Computed values

formula & symmetry & case & method & remark & result & expt. \\
\hline
Mg2YCu9 & C2/m & neutral Cu-on-Mg antisite, 36-atom cell & DFT (PBEsol) & - & electronic DOS in a window of about ±0.4 eV centered on the Fermi energy 0.419 states/eV per atom & - \\
ThNa2Rb2O4 & C2/m, monoclinic & Na-site Pb (Pb_Na), 1 in every 6 substituted & hybrid DFT (HSE06) & - & calculated largest gap near EF 2.348 eV; calculated E_LUMO − E_HOMO 0.568 eV; total magnetization of the cell 1 Bohr magnetons; maximum site-projected spin moment 0.026 Bohr magnetons & - \\
ordered Hf0.375Ti0.625N & R-3m, rhombohedral & - & PET-OMat-S (machine-learned potential) & - & modulus of rigidity (Hill average) 153.3 GPa; polycrystalline Young's modulus (Hill) 384.9 GPa; C11 457.9 GPa; C12 157.8 GPa; C13 172.0 GPa; C33 438.1 GPa & - \\
Mn5Si3-type Y5Si3 & - & Y-site Ta (Ta_Y) (15-fold site), 1 in every 20 substituted & PET-MAD-S 1.6 (machine-learned potential) & - & substitutional energy 2.12 eV & - \\
IrRu & P-3m1, trigonal & - & WC & - & electronic DOS in a window of about ±0.2 eV centered on the Fermi energy 0.884 states/eV per atom; avg. Fermi velocity vF 5.155 10⁵ m/s & - \\
Ir6CrTi & P4/mmm, tetragonal & neutral Ti monovacancy (V_Ti), supercell size: 32 atoms, reference: pure elements & PET-OMat-S (machine-learned potential) & - & formation energy 4.62 eV & - \\
full-Heusler SnRu2Mn & - & - & DFT (PBEsol) & not the ground state & heat of formation -0.08 eV atom⁻¹ & - \\
TiPt & Pnma & (100) surface, 10.1 Å film & DFT (PBEsol) & - & E_surf 2.31 J m-2 & - \\
ordered HfTa2Si1.5Ge0.5 & Amm2, orthorhombic & - & DFT (PBEsol) & - & incompressibility 196 GPa & - \\
silicon monoselenide (SiSe) & Cmc21, orthorhombic & 2D slab, 2-layer & DFT (LDA) & - & calculated smallest valence-to-conduction band gap at the same k-point 0.619 eV & - \\
CuMgAs & - & (11-20)-oriented film, slab thickness of about 8 Å, surface indexed in the ordered cell & DFT (r2SCAN) & - & ionization potential (IP) 4.47 eV & - \\
1T-platinum diselenide & - & Pt-site In (In_Pt), 1 in every 9 substituted & PET-OMAD-S (machine-learned potential) & doubtful: it includes the strain energy of another functional's geometry & substitutional energy 0.49 eV & - \\
HgAsP & - & (11-20)-oriented film, about 9 Å thick, orientation given in the ordered crystal's axes, with nitrogen in place of the outermost phosphorus & HSE12s & - & ionization potential (IP) 5.07 eV & - \\
RhIn3Na4Se8 & R-3m, rhombohedral & - & PET-OMat-S (machine-learned potential) & - & θD from the mean sound velocity 239.5 K & - \\
Ni2MoSi3 (11-20) & R3m, rhombohedral & film thickness 3.7 Å & DFT (r2SCAN) & - & work function Φ 4.67 eV & - \\
Ga3NPAs & P3m1, trigonal & neutral interstitial H atom (H_i), 48 atoms/cell & DFT (r2SCAN) & - & largest displacement magnitude among host-lattice atoms 0.746 Å & - \\
TiHg & P4/mmm & (110) surface, 12.7 Å film & HISS & - & calculated electronic band gap 0.00 eV & - \\
Ni2Co3Ir (11-20) & P3m1, trigonal & film thickness 3.8 Å & HISS & doubtful: the run may have ended in a false, metastable or unconverged electronic or spin state & total magnetic moment per atom 1.54 μ_B/atom & - \\
CdS & R3m & neutral S vacancy (site 2 of 4), 32-atom cell & hybrid DFT (HSE06) & - & calculated largest gap near EF 2.021 eV; calculated E_LUMO − E_HOMO 2.021 eV & undoped CdS (P63mc): band gap 2.42 eV (bulk) \\
In4La3Ge & I4/mcm, tetragonal & Ge-site Si (Si_Ge), 1 in every 4 substituted & MS-PBEl & doubtful: it includes the strain energy of another functional's geometry & substitutional energy 0.59 eV & - \\
NiRh4Sr2Sb3 & P-4m2, tetragonal & neutral Sr-on-Rh antisite (Sr_Rh) (site 3 of 3), 30 atoms/cell & DFT (r2SCAN) & - & electronic DOS in a window of about ±0.4 eV centered on the Fermi energy 0.689 states/eV per atom; spin polarization around the Fermi energy -12.25 %; maximum site-projected spin moment 0.399 Bohr magnetons & - \\
CaSr2SbBr3 & P4/mmm, tetragonal & neutral Sr-on-Ca antisite (Sr_Ca), supercell size: 28 atoms, reference: pure elements & hybrid DFT (HSE06) & doubtful: it includes the strain energy of another functional's geometry & formation energy -0.27 eV & - \\
BiCoTlCl6 (11-20) & P312, trigonal & film thickness 10.0 Å & hybrid DFT (HSE06) & - & calculated electronic band gap 3.74 eV & - \\
Pd20Te7 & R-3 & Ag substituting for Pd (site 3 of 4), 1 in 20 & DFT (PBEsol) & - & electronic DOS in a window of about ±0.4 eV centered on the Fermi energy 0.432 states/eV per atom & - \\
Pd2Nb & Immm, orthorhombic & Nb-site Bi (Bi_Nb), 1 in every 9 substituted & hybrid DFT (HSE06) & - & electronic DOS in a window of about ±0.4 eV centered on the Fermi energy 0.514 states/eV per atom & - \\
Rh3Sn & P63/mmc & (10-10) surface, 14.5 Å film & DFT (LDA) & - & work function Φ 4.93 eV & - \\
Al5Pd4Co (101) & P4/mmm, tetragonal & film thickness 8.7 Å & DFT (PBEsol) & - & work function Φ 4.22 eV & - \\
ordered In0.6Ga0.4P0.8Sb0.2 (010) & Cm, monoclinic & film thickness 8.2 Å & r²SCAN+D3(BJ)-ATM & doubtful: it includes the strain energy of another functional's geometry & E_surf 0.78 J m-2 & - \\
Zr6Bi2As & P31m & Sb substituting for Bi, 1 in 6 & DFT (LDA) & - & electronic DOS in a window of about ±0.4 eV centered on the Fermi energy 0.860 states/eV per atom & - \\
Ag2Si4Bi5As & P1 & - & DFT (r2SCAN) & - & calculated density 6.744 g/cm3; mean nearest-neighbour (NN) spacing 2.593 Å; lattice constant a 7.395 Å; unit cell dimension b 7.584 Å; c 7.634 Å; average distance from As to its 4 nearest neighbors 2.460 Å & - \\
Pb7SnSe8 & P-1 & neutral Pb vacancy (site 2 of 4), 32-atom cell, from the pure elements & DFT (r2SCAN) & - & formation energy 1.61 eV & - \\
YCaTeSe (11-20) & R3m, rhombohedral & film thickness 6.3 Å & DFT (r2SCAN) & - & mean nearest-neighbour (NN) spacing 2.898 Å; height difference between the highest and lowest nuclei in the film 4.654 Å; shortest interatomic distance 2.799 Å & - \\